According to rev-vdW-DF2, an ordered monolayer of the carboxylic acid C9H18O2 (R-COOH → RCOO* + ½ H2, R = octyl) on clean Cu(111) (4.55 molecules per nm², 1 per cell) (remark: not checked against measurements) has a reaction energy per molecule (from the uncoated surface and the gas, negative if favourable) of -1.22 eV, a reaction energy per area (from the uncoated surface and the gas, negative if favourable) of -5.6 eV/nm² and a work function of the uncoated surface of 5.07 eV.